Computed values

Calculations on MnPtTe<sub>2</sub> [Pmma, orthorhombic] with PBEsol yield a lattice constant a of 5.516 Å, a lattice constant b of 4.130 Å, a lattice constant c of 7.239 Å, a density of 10.17 g/cm³, a mean distance to the nearest neighbour of 2.736 Å and a shortest distance from Mn to its first shell of neighbours of 2.723 Å.

Experimentally, CuZn (zhanghengite, Pm-3m) at ambient pressure has a density of 8.32 g/cm³ (calculated from X-ray cell). Experimentally, CuZn (β-brass, CsCl type, Pm-3m) at ambient pressure has a = 2.94 Å (298 K). Calculations on B2 CuZn (at 5 GPa) with PBE yield a lattice constant a of 2.922 Å, a density of 8.582 g/cm³, a mean distance to the nearest neighbour of 2.530 Å, a shortest distance from Zn to its first shell of neighbours of 2.530 Å, a longest distance from Zn to its first shell of neighbours of 2.530 Å and a change in volume of -3.728 %.

Calculations on La4O3S3 [P2/m] with PBEsol yield a lattice constant a of 6.711 Å, a lattice constant b of 3.891 Å, a lattice constant c of 8.162 Å, a density of 5.503 g/cm³, a mean distance to the nearest neighbour of 2.545 Å and a β of the conventional cell of 97.80 °.

In experiments on unstrained InSb (cubic, F-43m), the density is 5.74 g/cm³ (at the melting point). With PBEsol, we obtain for rock-salt indium antimonide [Fm-3m, cubic] (+1% uniaxial strain along [111]) a lattice constant a of 6.039 Å, a density of 7.135 g/cm³, a mean distance to the nearest neighbour of 3.020 Å, a shortest distance from In to its first shell of neighbours of 3.020 Å, a longest distance from In to its first shell of neighbours of 3.020 Å and a mean transverse strain of -0.489 %.

Calculations on Ba<sub>3</sub>Re<sub>2</sub>NiO<sub>9</sub> [P6<sub>3</sub>/mmc, hexagonal] with PBE+U yield a lattice constant a of 5.856 Å and a lattice constant c of 14.05 Å.

With PBEsol, we obtain for In<sub>5</sub>Cl<sub>9</sub> [R-3c, rhombohedral] (at 6 GPa) a lattice constant a of 11.62 Å, a lattice constant c of 15.97 Å, a density of 4.762 g/cm³ and a mean distance to the nearest neighbour of 2.588 Å.

Calculations on ZrTiGe2Si2 [F222] with PBE yield a lattice constant a of 5.081 Å, a lattice constant b of 8.679 Å, a lattice constant c of 8.918 Å, a density of 5.751 g/cm³ and a mean distance to the nearest neighbour of 2.655 Å.

With PBEsol, we obtain for ordered In<sub>0.5</sub>Al<sub>1.5</sub>O<sub>3</sub> [C2/m, monoclinic] (remark: doubtful) a lattice constant a of 10.72 Å, a lattice constant c of 6.623 Å and a β of the conventional cell of 108.0 °.

With PBE, we obtain for YCr<sub>6</sub>Ge<sub>5</sub>Si [Cmcm, orthorhombic] a lattice constant a of 8.276 Å, a lattice constant b of 17.60 Å and a lattice constant c of 5.088 Å.

Calculations on ordered InP<sub>0.25</sub>As<sub>0.75</sub> [Pmm2, orthorhombic] (+3.6% biaxial strain in the (001) plane) with PBE yield a lattice constant a of 4.492 Å, a lattice constant b of 8.998 Å, a lattice constant c of 5.879 Å, a density of 4.997 g/cm³, a mean distance to the nearest neighbour of 2.664 Å and a shortest distance from P to its first shell of neighbours of 2.623 Å.

In experiments on YNbO4 (C2/c) at ambient pressure, the density is 5.52 g/cm³. With PBE, we obtain for YNbO4 [Cmmm] (at 7.5 GPa) a lattice constant a of 6.860 Å, a lattice constant b of 7.030 Å, a lattice constant c of 3.215 Å, a density of 5.266 g/cm³, a mean distance to the nearest neighbour of 2.013 Å and a shortest distance from Y to its first shell of neighbours of 2.198 Å.

With PBE, we obtain for ordered Sn<sub>0.5</sub>Si<sub>0.5</sub>C [P-4m2, tetragonal] a lattice constant a of 3.328 Å, a lattice constant c of 4.760 Å, a density of 5.381 g/cm³, a mean distance to the nearest neighbour of 1.997 Å, a shortest distance from Si to its first shell of neighbours of 1.943 Å and a longest distance from Si to its first shell of neighbours of 1.943 Å.